According to GGA-PBEsol, O1 Si1 Zr1 in P4/nmm has a magnetic moment of 0.00 μB per atom. According to r²SCAN, LaSc(BO3)2 in R-3 has a magnetic moment of 0.00 μB per atom. According to r²SCAN, the Li-Ba-Cu-Ag compound LiBa3Cu5Ag in P2_1/m has a magnetic moment of 0.00 μB per atom. According to r²SCAN, MgZr2O5 in Cmcm has a magnetic moment of 0.00 μB per atom. According to r²SCAN, cesium carbide (Cs3C14) in C2/m has a magnetic moment of 0.00 μB per atom. According to r²SCAN, zirconium aluminum germanide (ZrAl2Ge) in I4/mmm has a magnetic moment of 0.00 μB per atom. According to r²SCAN, the Re-Mn-Ir compound Re4MnIr5 in Pmma has a magnetic moment of 0.00 μB per atom. According to r2SCAN+rVV10, orthorhombic NiSe2 has a magnetic moment of 0.00 μB per atom. According to r2SCAN+D4, Sb22Te3 in R3 has a magnetic moment of 0.00 μB per atom. According to r²SCAN, copper oxide (Cu11O3) in Cmme has a magnetic moment of 0.00 μB per atom. According to r2SCAN+rVV10, La6 O12 Xe1 in R-3 has a magnetic moment of 0.00 μB per atom. According to r²SCAN, the Pd-Bi compound PdBi3 in P2/c has a magnetic moment of 0.00 μB per atom. At the r2SCAN+rVV10 level, yttrium aluminum iodide (YAlI6) in Fdd2 shows a magnetic moment of 0.00 μB per atom. According to r²SCAN, Hf3CoIrCuInSb2 in Pm has a magnetic moment of 0.00 μB per atom. According to r2SCAN+rVV10, Ba2Ni in C2/m has a magnetic moment of 0.00 μB per atom. According to r²SCAN, CsHf4O7N in C2/c has a magnetic moment of 0.00 μB per atom. According to r²SCAN, the V-Mn compound VMn in Pm-3m has a magnetic moment of 0.10 μB per atom. At the r²SCAN level, the Zr-Ni-Sn compound Zr3Ni4Sn3 in I-4m2 shows a magnetic moment of 0.00 μB per atom. At the r²SCAN level, strontium gallium selenide (SrGa2Se4) in Fddd shows a magnetic moment of 0.00 μB per atom. According to r²SCAN, platinum niobium nitride (Pt2Nb7N6) in R3m has a magnetic moment of 0.00 μB per atom. According to r²SCAN, tungsten silicide (W5Si6) in I4/mmm has a magnetic moment of 0.00 μB per atom. According to r²SCAN, B2 O7 Si2 in R-3 has a magnetic moment of 0.00 μB per atom. According to r²SCAN, copper antimonide (Cu5Sb2) in Ibam has a magnetic moment of 0.00 μB per atom. According to r²SCAN, manganese tin oxide (Mn2SnO6) in P-31m has a magnetic moment of 0.00 μB per atom. According to HSEsol, Ca36 F1 N11 Te18 in C2 has a magnetic moment of 0.00 μB per atom. According to r²SCAN, CoNiPt4 in P3m1 (remark: the magnetic order is undecided) has a magnetic moment of 0.00 μB per atom. According to r2SCAN+rVV10, hafnium tungsten telluride (HfW4Te8) in F-43m has a magnetic moment of 0.00 μB per atom. At the r²SCAN level, the La-Pd-Ga compound La3Pd2Ga in Cmcm shows a magnetic moment of 0.00 μB per atom. According to r²SCAN, gold chromium telluride (AuCrTe4) in P2_1/c has a magnetic moment of 0.00 μB per atom. According to r2SCAN+rVV10, β-Sn in I4_1/amd has a magnetic moment of 0.00 μB per atom. At the r²SCAN level, lead magnesium fluoride (PbMgF6) in R-3 shows a magnetic moment of 0.00 μB per atom. At the r²SCAN level, the Mn-Ir-Pd compound Mn3Ir3Pd2 in P4mm shows a magnetic moment of 0.00 μB per atom.